First-principles data

When Sc3CoGa (P63/mmc) is calculated with DFT (r2SCAN), the electronic DOS in a window of about ±0.2 eV centered on the Fermi energy is 0.790 states/eV per atom. When La₂Cu₂PbSn (#187) ((0001) biaxial strain, ε = +1.6%) is calculated with DFT (r2SCAN), the cell volume per atom is 26 Å3/atom. When Zr₂Ni₁₂Si₇ (#147) ((112̄0) plane strained biaxially by -3.6%, remaining dimensions unchanged) is calculated with HSEsol, the electronic DOS in a window of about ±0.4 eV centered on the Fermi energy is 0.332 states/eV per atom. We ran DFT (PBEsol) on Zn₃S₂Se (#186) (at p = 8 GPa) and found that its low-frequency dielectric constant is 8. We ran DFT (r2SCAN) on Cr₃CP (#63) (nonmagnetic calculation) and found that its theoretical band-gap energy is 0.0 eV. When C₂ZnN₂ (#122) is calculated with r2SCAN+D3(BJ), the electron band mass is 3.45 m_e. We ran DFT (PBEsol) on Sn₃Bi₆SbAs₂ (#12) and found that its formation enthalpy is 0.1 eV per atom. When BaAg₂ (#65) is calculated with DFT (r2SCAN), the K0 is 37 GPa. We ran SOGGA11 on NaSeO2F (P21/m) and found that its theoretical band-gap energy is 4.0 eV. When double perovskite Sr2AlTaO6 (Fm-3m) (+1.5% biaxial strain in the (110) plane, other dimensions held) is calculated with DFT (r2SCAN), the mean nearest-neighbour (NN) spacing is 2.107 Å, the shortest Al–neighbor distance in the first coordination shell is 1.931 Å and the maximum distance from Al to its first-shell neighbors is 1.953 Å. When La₄Sn₃ (#148) is calculated with DFT (PBEsol), the formation enthalpy is -0.8 eV per atom. We ran QSGW on Ag₂HfTeO₆ (#225) and found that its theoretical band-gap energy is 4.2 eV.